ordered Ge₀.₅Si₀.₅O₂ (C222₁, orthorhombic), (110) face, 5.1 Å film by PBE => surface energy per unit area 0.5 J m-2